Computed values

Compound; Space group; Functional; V/N [Å³/atom]
Li7Ag32AuF40; P4, #75; DFT (r2SCAN); 13.0
CaCdSi2N4; I-4, #82; hybrid DFT (HSE06); 11.9
Hf2V2WO12; Pbcn, #60; DFT (r2SCAN); 17.4
Pb2Y2Bi4O11; P1, #1; r2SCAN+U; 17.8